(101) Cr4Ga surface [I4/m], film thickness 7.9 Å; DFT (LDA); density of states within about 0.2 eV of the Fermi level 0.769 states/eV per atom
BiInTe3 [P-1], neutral Te vacancy (next to 1 In), 30-atom cell, from the pure elements; rVV10; defect formation energy 0.46 eV